r²SCAN run on amorphous InGaZnO₄ quenched at 3 K/ps, Ga atom (bonded to 4 O at 1.82 to 1.86 Å), quenched sample no. 4, free of defects (remark: such values missed their lab check; a learned potential made the glass; the sign means little, as η is near 1) finished: ⁷¹Ga NMR quadrupolar coupling parameter C_Q = -14.4 MHz, asymmetry η_Q of the quadrupole coupling tensor = 0.90